Simulation summary

[r²SCAN] CaSb7Te6 (Cm), intermediate pair configuration (remark: doubtful): energy change ΔE on forming the pair from isolated defects = 2.011 eV
[rMS-RPBEl] W4SiSe7 (Cm), far configuration (remark: doubtful: it includes the strain energy of another functional's geometry): energy change ΔE on forming the pair from isolated defects = -0.060 eV
[r²SCAN] In2Ga13Al9N15P9 (P31m), far pair (remark: doubtful: the cells may differ in a second way, such as a distortion that only some of them made, so their differences needn't come from the stated change): energy change ΔE on forming the pair from isolated defects = -1.279 eV
[GGA-PBEsol] Sn4Si2Ge5N (Cm), dopants close together (remark: doubtful: the cells may differ in a second way, such as a distortion that only some of them made, so their differences needn't come from the stated change): energy change ΔE on forming the pair from isolated defects = -1.477 eV
[r²SCAN] ReSi5N8 (P1), intermediate pair configuration (remark: doubtful: the reference from which the result counts may be unsound): energy change ΔE on forming the pair from isolated defects = -0.866 eV
[r²SCAN] Hf7Nb12Mo2W7C21 (P1), dopants close together (remark: doubtful: the cells may differ in a second way, such as a distortion that only some of them made, so their differences needn't come from the stated change): energy change ΔE on forming the pair from isolated defects = 0.019 eV
[HSE] Ca2In4O7N (Cm), dopants close together (remark: doubtful: it includes the strain energy of another functional's geometry): energy change ΔE on forming the pair from isolated defects = -1.326 eV
[SevenNet-l3i5 (machine-learned potential)] Sc13Ag13S2O24 (P-1), dopants close together: energy change ΔE on forming the pair from isolated defects = -0.275 eV